Calculated properties

compound, symmetry, expt., theory, remark, result
HfO4W, Pc, -, PET-OMat-S (machine-learned potential), -, G_H 84.73 GPa; aggregate Young's modulus Y (VRH) 219.5 GPa; Hill-averaged Poisson ratio 0.295; longitudinal wave velocity of the polycrystalline aggregate 5.424 km/s; transverse acoustic velocity v_T in polycrystalline form 2.922 km/s; Debye temperature from elastic wave velocities 425.5 K
Hg3SeTe2, P3m1, -, PBE, "doubtful: the k-mesh, or the interpolation on it, may be too coarse", G_H 12.39 GPa; aggregate Young's modulus Y (VRH) 33.37 GPa; C11 56.22 GPa; C12 28.67 GPa; Hill-averaged Poisson ratio 0.347; longitudinal wave velocity of the polycrystalline aggregate 2.660 km/s
wurtzite zinc oxide, -, "shear modulus = 46 GPa (polycrystal, 298 K), Young's modulus = 124 GPa (wurtzite), C11 = 209.7 GPa (single crystal), C12 = 121.1 GPa (single crystal), C13 = 101.3 GPa (hexagonal, single crystal, 293 K, ultrasonic), C33 = 210.9 GPa (zincite, single crystal, 298 K)", CHGNet 0.3.0 (machine-learned potential), -, G_H 32.73 GPa; aggregate Young's modulus Y (VRH) 90.11 GPa; C11 168.0 GPa; C12 107.2 GPa; C13 91.24 GPa; C33 178.5 GPa
C2SiTi, P3m1, -, MACE-MPA-0 (machine-learned potential), -, G_H 62.10 GPa; aggregate Young's modulus Y (VRH) 165.2 GPa; C11 287.9 GPa; C12 153.8 GPa; C13 90.46 GPa; C33 237.8 GPa
Al2CoCu, R3m, -, EAM (force field), doubtful: it relaxed to a cell whose proportions differ from the given one's by over 8%, G_H 34.79 GPa; aggregate Young's modulus Y (VRH) 92.20 GPa; C11 138.1 GPa; C12 63.05 GPa; C13 57.94 GPa; C33 158.3 GPa
HfN8Si5, I-4, -, PET-MAD-S 1.6 (machine-learned potential), -, G_H 93.20 GPa; aggregate Young's modulus Y (VRH) 247.5 GPa; C11 310.5 GPa; C12 246.2 GPa; C13 189.9 GPa; C33 296.0 GPa
Hf2MgO5, Cmcm, -, PBEsol, -, G_H 66.53 GPa; aggregate Young's modulus Y (VRH) 175.4 GPa; Hill-averaged Poisson ratio 0.318; longitudinal wave velocity of the polycrystalline aggregate 5.835 km/s; transverse acoustic velocity v_T in polycrystalline form 3.013 km/s
C2NbSi, P3m1, -, SevenNet-0 (machine-learned potential), -, G_H 63.61 GPa; aggregate Young's modulus Y (VRH) 171.8 GPa; C11 301.2 GPa; C12 138.4 GPa; C13 148.6 GPa; C33 251.2 GPa